First-principles data

AgSrSb in P6$_{3}$/mmc, temperature: 600, bands: hse06, carriers: electrons, doping: 19 | derived from strained cells' stresses (r²SCAN) | v$_{L}$ 3.8 km s⁻¹
Au$_{3}$K$_{3}$P$_{2}$ in R$\bar{3}$m, temperature: 600, carriers: holes, doping: 19 | derived from strained cells' stresses (r²SCAN+rVV10) | v$_{L}$ 2.7 km s⁻¹